First-principles data

Crystal  System  Functional  Shortest bond from adsorbate C to surface Ru [Å]  C-C bond length within the adsorbate [Å]
star-C4 adsorbed on Ru(0001)  star-C4: three bare carbon atoms around a fourth  rev-vdW-DF2  2.02  1.51